Crystal & Space group & System & Theory & Quadrupole splitting (Ir) [mm/s] & Field gradient Vzz (Ir) [×10²¹ V/m²] & Field gradient's asymmetry (Ir) \\
\hline
tetragonal Nb$_{2}$Ir$_{2}$GaSb & I$\bar{4}$2d & 193Ir Mössbauer spectrum & r2SCAN & -1.84 & -10.6 & 0.90 \\